Computed values

Calculations on LuScNb2O8 in I-4m2, no. 119 with MACE-MPA-0 (machine-learned potential) (remark: without LO-TO splitting) yield a highest zone-center phonon frequency of 895 cm-1.
With GGA-PBEsol, we obtain for SrMgAlNbO6 in F-43m, no. 216 a volume of 11.3 Å³/atom.
Calculations on Si2GeSn in R3m, no. 160 (at 4 GPa) with OFR2 yield a density of states within about 0.2 eV of the Fermi level of 0.061 states/eV per atom.
With PBEsol+DMFT, we obtain for Nb2Ge3 in I4/mmm, no. 139 a largest lasting moment of a d shell in the paramagnet of 0.096 μB, a largest instantaneous moment of a d shell of 1.730 μB and a mass enhancement of the quasiparticles of 1.087.
Calculations on Ti2MoZn3 in P4/mmm with rev-vdW-DF2 yield a density of states within about 0.2 eV of the Fermi level of 0.850 states/eV per atom.
With r²SCAN, we obtain for EuSnSeTe in R-3m, no. 166 a net magnetic moment of 1.75 μB/atom.
Calculations on YSc6InN8 in Cmmm, no. 65 with GW (G0W0 from HSE06) yield a calculated band gap of 1.59 eV.
Calculations on Na3WO3F3 in R3, no. 146 (+1.2% uniaxial strain along [0001]) with r²SCAN (remark: without LO-TO splitting) yield a highest zone-center phonon frequency of 934 cm-1.
With HISS, we obtain for SnSi3 in Cm, no. 8 a volume of 23.0 Å³/atom.
With GGA-PBEsol, we obtain for K2PdO3 in C2/m, no. 12 an elastic Debye temperature of 402.9 K.
Calculations on Nb4VW3Al4 in P2/m with MACE-MPA-0 (machine-learned potential) yield a bulk modulus of 174 GPa.
Calculations on Ca2CrN2 in C2/m, no. 12 with GGA-PBEsol yield a density of states within about 0.2 eV of the Fermi level of 0.391 states/eV per atom.
With PBEsol+DMFT, we obtain for MgCo2B2 in I4/mmm, no. 139 a largest lasting moment of a d shell in the paramagnet of 0.069 μB, a largest instantaneous moment of a d shell of 1.375 μB and a mass enhancement of the quasiparticles of 1.232.
Calculations on K2TiTeO6 in Fm-3m, no. 225 with r²SCAN yield a mean electron effective mass of 0.44 m_e.
Calculations on GaB2P3 in P3m1, no. 156 with SCAN (remark: doubtful: the gap is so narrow that the bands may be inverted) yield a mean electron effective mass of 0.33 m_e.
With HSE03+SOC, we obtain for MoW3 in P2/m, no. 10 (on the lattice of TiW3) a density of states within about 0.2 eV of the Fermi level of 0.359 states/eV per atom and a mean Fermi velocity of 7.921 10⁵ m/s.
With SOGGA, we obtain for NbNiGe in I4/mmm, no. 139 a volume of 13.9 Å³/atom.
Calculations on NaLiCdTiO4 in I-4, no. 82 with r²SCAN (remark: doubtful: the cell and its end members may not have kept one structure) yield an energy of mixing from Na2CdTiO4 and Li2CdTiO4 in the I-4 structure of -3.244 meV/atom.
With HISS, we obtain for ZrSc2Pt3Pd3In3 in Imm2 (+2% biaxial strain in the (100) plane) a density of states within about 0.4 eV of the Fermi level of 0.382 states/eV per atom, an energy relative to the unstrained cell of 9.746 meV/atom and a mean in-plane stress, positive in tension of 4.312 GPa.
Calculations on BaPBiO6 in P312, no. 149 (on the lattice of BaVBiO6) with GGA-PBEsol yield a calculated band gap of 0.77 eV.
With OFR2, we obtain for Ti3Ru in P4/mmm a volume of 15.6 Å³/atom.
Calculations on Ca2N2F in C2/c, no. 15 (-1% biaxial strain in the (001) plane) with HSE yield a volume of 14.6 Å³/atom.
With HSE, we obtain for Zr3AgZn2 in P4/mmm, no. 123 (-1.6% biaxial strain in the (001) plane) a calculated band gap of 0.00 eV.
Calculations on Nb2Mo2CN3 in P3m1, no. 156 with PET-MAD-S 1.6 (machine-learned potential) yield a formation energy of -0.70 eV/atom.
Calculations on MoPt3 in Pmmn (-1.6% biaxial strain in the (100) plane) with GGA-PBEsol yield a lowest optical phonon at the zone centre (negative if imaginary) of 94.51 cm⁻¹.
With MN12-SX, we obtain for GeSi3 in Pmmn, no. 59 (+3% biaxial strain in the (001) plane, other dimensions held) a calculated smallest direct gap of 1.029 eV.
With TPSS, we obtain for ScZn2Ga in P4/mmm, no. 123 a volume of 16.2 Å³/atom.
With GFN1-xTB (tight binding), we obtain for SnPt4S3Se7 in P3m1, no. 156 a density of states within about 0.4 eV of the Fermi level of 0.462 states/eV per atom.
With SG4, we obtain for Cs2RbMg3H9 in R-3m, no. 166 (-3% uniaxial strain along [11-20]) an energy relative to the unstrained cell of 2.342 meV/atom and a uniaxial stress, positive in tension of -1.534 GPa.
Calculations on Ba2ZrGeO6 in P4/mmm (on the lattice of Ba2ZrSnO6) with GW (G0W0 from PBEsol) yield a calculated smallest direct gap of 3.049 eV.
With GGA-PBEsol, we obtain for Sr2PdPt in R3m, no. 160 a formation energy of -0.54 eV/atom.
With PET-OMat-S (machine-learned potential), we obtain for CsRb2InBr3Cl in Pm, no. 6 a volume of 42.7 Å³/atom.